Calculated properties

Formula, Case, Functional, Net Bader charge on the adsorbate [e], Vacuum level shift on adsorption [eV]
C2H6 adsorbate on hydroxylated rutile SnO2(110) with surface densities of 4.7 nm⁻² terminal OH and 4.7 nm⁻² bridging OH, "coverage 0.78 per nm², intact", r2SCAN+rVV10, 0.00, -0.02